Calculated properties

Within DFT-r2SCAN, orthorhombic LaHfNO2 (I212121, #24) is found to have a total-energy difference E − E_Pmma of -115.0 meV atom⁻¹.

rock-salt SiC (Fm-3m) was studied in GFN1-xTB (tight binding), where its total-energy difference E − E_Pmma equals 262.6 meV atom⁻¹.